Calculated properties

P21/c monoclinic ZrO2 in which S occupies 3.12% of the anion sites, stress-free, Zr32O62S2 cell / LDA (remark: not checked against measurements) / E − E_Pca2_1: -48.3 meV per formula unit
amorphous SiO2 slab bearing 4.1 OH per square nanometer of surface, band of the torsion of OH bonded to Si (the lower in wavenumber of 2 such; one mode per cell) at the reacting site after the step O-H* + SiMe3(OEt) → O-SiMe2(OEt)* + CH4, 1.5 nm² cell / r2SCAN+rVV10 (remark: such values missed their lab check in r2SCAN+rVV10; one small patch, and a learned potential made the glass; the product may have lower forms) / harmonic vibrational frequency: 754 cm⁻¹ / harmonic band position after H → D exchange: 541 cm⁻¹
hydroxylated monoclinic HfO2(-111), with 2.3 terminal OH and 2.3 bridging OH per nm², C atom (in C9H16HfN2; bonded to 2 H, N and Hf) of the adsorbed product of the step O-Hf(C5H5)(NMe2)2* + O → O-Hf(C5H5)(NMe2)(NMeCH2)* + OH (earlier: HfCp(NMe2)3 binds at O-H and loses NMe2 as HNMe2), coverage 0.76 per nm² / r2SCAN+rVV10 (remark: the product may have lower forms) / d_C-H: 1.08 Å / d_C-N: 1.38 Å / d_C-Hf: 2.51 Å / vertical distance above the highest heavy atom of the adsorbate-free surface: 1.1 Å
carbon incorporated interstitially at the coincidence phase boundary between (001)-oriented TiSi2 in the C54 structure and N-terminated, (111)-oriented TiN, one solute atom per 1.38 nm², matched at 7:19 surface cells, rotated by 4.2°, TiN strained by -3.1% and -3.6%, with a the shortest axis and c the longest / RPBE (remark: the same calculation in r2SCAN missed its lab check; an idealized interface, with no sites tried inside the TiN; may depend strongly on the coverage; the host has moments that may be an artifact; the conductor would break within itself first; the fracture surfaces are metastable) / effect of solute on work of separation, per solute atom, Rice-Wang (positive = cohesion-enhancing, negative = embrittling), TiSi2-side fracture surface carrying the solute: -0.69 eV
IrAl (Pm-3m), Zr atom occupying an Al lattice site (ZrAl) / RPBE on r2SCAN geometries (remark: not checked against measurements; a structure wasn't relaxed in its final electronic state) / dissolution energy of Zr with elemental bulk Zr and Al as reference states: 0.83 eV
Mo (Im-3m), randomly placed Sn atoms on Mo sites, 6.0 per 100 lattice sites / PBEsol / density of states at the Fermi level: 0.57 states/(eV atom)
amorphous In-Zn-O with In:Zn = 1:3, O atom (bonded to 1 In and 4 Zn; 3.37 Å from the defect) at an O vacancy (charge +2; the missing O was bonded to 4 Zn; nearest metals Zn at 1.9 Å, Zn at 2.1 Å, Zn at 2.4 Å, Zn at 2.9 Å and Zn at 2.9 Å) / r2SCAN (remark: not checked against measurements; a learned potential made the glass; without the cell's charged background, about 0.2 eV higher per unit of positive charge; with the core hole its sign may differ) / initial-state O 1s core-level shift (CLS) from the mean O binding energy in the defect-free film: 0.02 eV / initial-state O 1s core-level binding energy shift relative to the same atom in the defect-free structure: -0.06 eV
amorphous multicomponent oxide with In, Ga and Zn cations in a mole ratio of 2:3:1, Ga atom (with a share of the trapped electrons; neighbours O at 1.93, 1.97, 2.04 and 2.25 Å; nearest metal Ga at 2.38 Å; 4.48 Å from the defect) at interstitial H (charge -1; as a hydroxyl; nearest metals Ga at 2.1 Å, Ga at 2.3 Å, In at 2.4 Å, Zn at 2.7 Å and Zn at 3.2 Å) / r2SCAN ΔSCF (remark: not checked against measurements; a learned potential made the glass; the structure isn't a minimum in HSE06; metals trap two of the electrons, and in HSE06 such forms are almost never as stable as charge +1; without the cell's charged background, about 0.2 eV higher per unit of positive charge) / E_B(Ga 2p) − ⟨E_B(Ga 2p, defect-free film)⟩: -0.57 eV
polar orthorhombic (Pca21) ZrO2 with Sn on 6.25% of the cation sites, (111) film at 0% biaxial strain, one quasi-random Zr30Sn2O64 cell, single domain, axis 1 the long one and 3 along the polarization as counted from fluorite / r2SCAN (remark: not checked against measurements) / piezoelectric tensor element e33: -2.06 C/m2 / piezoelectric tensor element e31: -2.95 C/m2 / piezoelectric tensor element e32: -2.30 C/m2 / piezoelectric tensor element e15: -0.44 C/m2 / piezoelectric tensor element e24: 0.60 C/m2
EI channel yielding rearranged C5H7O2⁺ and neutral Pt(NH2) from gas-phase Pt(NH2)(C5H7O2), with 2 electrons outgoing, acac: acetylacetonato / ωB97M-V//ωB97X-D3(BJ) (remark: not checked against measurements) / 0 K thermochemical limit for the reaction: 11.79 eV
Ga–O bond cleavage in Ga(OH)2(H2O)-OGa(OH)2(H2O) (a cluster model of Ga2O3) by H2SO4 in aqueous solution, 3 further explicit waters, etchant at 1 mol/L, its parts already together, an alternative to the lowest path found, a path on which the metal first binds the new group / r2SCAN-D4/SMD//B3LYP-D4 (remark: this method missed its lab check; the metal has fewer neighbors than in many solids, so may react far more easily than its film; the metal may hold too few waters; ωB97M-V's barriers on metals are below measured ones; forms with a further bridge, which can be much lower, were left out) / Gibbs free energy barrier at 25 °C (largest rise from the reactants or any preceding minimum): 55.3 kJ mol⁻¹
gaseous S(NMe2)2, name: bis(dimethylamido)sulfur / G0W0@ωB97X-D3(BJ)//ωB97X-D3(BJ) / binding energy of occupied level 13 counted down from the HOMO, degenerate levels counted once: 16.1 eV / binding energy of occupied level 14 counted down from the HOMO, degenerate levels counted once: 16.6 eV / binding energy of occupied level 15 counted down from the HOMO, degenerate levels counted once: 18.8 eV
amorphous multicomponent oxide with In, Ga and Zn cations in a mole ratio of 1:1:2, O atom (neighbours Ga at 1.86 Å (which has 4 O), Zn at 2.07 Å (4 O), Zn at 2.19 Å (4 O), In at 2.20 Å (5 O); 2.89 Å from the defect) at an O vacancy (charge 0; the missing O was bonded to 1 In, 1 Ga and 2 Zn; nearest metals Zn at 1.8 Å, In at 1.9 Å, Zn at 1.9 Å, Ga at 2.5 Å and Zn at 3.4 Å) / r2SCAN with half a core hole (remark: such values missed their lab check; a learned potential made the glass) / defect-induced shift of the same atom's O K-edge onset: 0.03 eV / O K-edge XAS spectral centroid relative to that of the same atom in the absence of the defect: -0.28 eV
amorphous In-Ga-Zn oxide (In:Ga:Zn = 1:3:6), Ga atom (bonded to 4 O; 3.07 Å from the defect) (the higher in coupling of 2 such) at an O vacancy (charge +2; the missing O was bonded to 1 Ga and 2 Zn; nearest metals Zn at 2.3 Å, Zn at 2.4 Å, Zn at 2.9 Å, Ga at 3.0 Å and Ga at 3.1 Å) / r2SCAN (remark: such values missed their lab check; a learned potential made the glass; includes a lasting rearrangement of the glass) / quadrupole interaction constant C_Q of the ⁷¹Ga nucleus: 17.9 MHz / EFG tensor asymmetry: 0.62
otherwise clean GaN(10-10), reaction Al(CH3)2* + H* → AlCH3* + CH4(g) (elimination from an adsorbed fragment; the group's CH3 leaves with the other site's H) at two bonded surface atoms (Ga-H and N-Al(CH3)2), 1.32 nm² cell / rev-vdW-DF2//r2SCAN+rVV10 (remark: not checked against measurements; the initial surface has a lower form; the surface rearranged as it relaxed) / energy of reaction to the separated products: 0.74 eV / surface reaction energy excluding product desorption: 0.53 eV
cubic yttrium(III) oxide (Ia-3), W_i migration, path: the lowest for long-range travel, charge +2 / PBEsol (remark: the supercell may bias an open shell's anisotropy; not checked against measurements) / lowest principal value of the elastic dipole difference, saddle point minus orientation-averaged ground state (positive = expansive): -6.6 eV / intermediate principal component of the activation elastic dipole, saddle point minus orientation-averaged ground state (positive if it expands the crystal): 8.7 eV / largest principal value of the saddle-point elastic dipole tensor relative to the orientationally averaged ground-state dipole tensor (positive for lattice expansion): 12.6 eV